Computed values

bare monoclinic HfO2(001), Mo atom (in F4Mo; bonded to 4 F, and to 2 O of the surface) of reacted MoF6 (split into F4Mo (on Hf and O) and 2 × F (on Hf)), coverage 0.95 per nm² by HSE06 ΔSCF on r²SCAN+rVV10 geometries (remark: its lab check passed, but had no case like this; the surface is metastable, as it has a lower form; its calibration, in a metal, may not carry over; other products may be lower; less sure, as electrons probably drifted into a level that the hole pulls down; functionals disagree widely; less sure for a transition metal in a compound) => Mo 3d5/2 BE (vs. E_vac of the adsorbate-free surface, one-point calibration to experiment) 241.13 eV
interstitial H near the interface of Al2O3 on Si(001), 0.2 Å into the amorphous Al2O3 from interface 1, the upper (001) face of Si against Al2O3, bonded to 1 O at charge +1, bonded to 1 Si at charge -1 by TASK (remark: one site in one model; includes a wider rearrangement of the stack; not converged with the cell's size; its depth differs with its charge; the same calculation in HSE06 missed its lab check) => trap energy ET − EV for the +1/-1 transition, referenced to the Si valence band 0.36 eV
4H-carborundum, carbon-carbon pair (C_Si–C_Si), 4H polytype, charge +1, C1 symmetry, local vibrational mode: the 4th highest of 5, in a phonon gap by r²SCAN => squared amplitude of the mode's normalized mass-weighted eigenvector on one C atom 1.69 Å from the defect's C 0.24, squared amplitude of the mode's normalized mass-weighted eigenvector on one C atom 1.67 Å from the defect's C 0.20, squared amplitude of the mode's normalized mass-weighted eigenvector on one C atom 1.68 Å from the defect's C 0.15, share of the mode's kinetic energy on the defect's C with the longer distance to its nearest C 0.14
Ta(CH3)3Cl2* → Ta(CH2)(CH3)2Cl2* + H* on Ta-precovered, Si-terminated TaSi2(10-12) (17.7 Ta/nm²), A = 1.53 nm² by harmonic transition-state theory on r²SCAN+rVV10//rev-vdW-DF2 (remark: the same calculation in rev-vdW-DF2 missed its lab check on clean surfaces' barriers; the layer has a lower arrangement that the search missed; may be too fast, as any rise to the separated fragments isn't counted) => log10 of the reaction probability per gas-surface collision at 300 °C 0.0
Mo2C (molybdenum hemicarbide) [Pbcn], potassium diffusion via vacancies, Mo-site substitution plus Mo vacancy, a < c < b cell convention by r²SCAN => Bader atomic charge of potassium in the transition-state configuration 0.56 e, magnetic moment of K at the transition state 0 μ_B, relaxation volume at the saddle point 7.6 Å³, shortest K-C interatomic distance at the saddle point 2.36 Å, shortest K-Mo interatomic distance at the saddle point 2.77 Å
In diffusion along the coincidence-site-lattice interface between Cu(111) and N-terminated WC-structured TaN(0001), 4:3 surface unit cells, twist angle 30°, in-plane strain in TaN of -0.6% and -0.6% by RPBE (remark: the same calculation in r2SCAN missed its lab check; an idealized interface) => Em of the In–vacancy complex on Cu sites, ∥ [-101] 0.60 eV, Em of the In–vacancy complex on Cu sites, ∥ [1-21] 0.60 eV
gas-phase ligand exchange Ru(acac)2(CO)2 + Al(CH3)2Cl → Ru(acac)Cl(CO)2 + Al(acac)(CH3)2, acac: acetylacetonate by transition-state theory with Eckart tunneling on ωB97M-V//ωB97X-D3(BJ) (ωB97X-V for some structures) (remark: not checked against measurements; overstated, as the saddle lies below the reactants) => log10(k∞/cm³ molecule⁻¹ s⁻¹) at 100 °C -10.6, log10(k∞/cm³ molecule⁻¹ s⁻¹) at 200 °C -11.7, log10(k∞/cm³ molecule⁻¹ s⁻¹) at 300 °C -12.4, log10(k∞/cm³ molecule⁻¹ s⁻¹) at 400 °C -12.9
[Ge(C6H5O3)(OH)4]⁻(aq), octahedral, singlet, ligand bound by 1 carbonyl O and 1 phenolic O; ligand, in any protonation state: maltolate by ωB97M-V/SMD//B3LYP-D4 with 12 explicit outer waters => total charge on the outer waters from IAO population analysis -0.54 e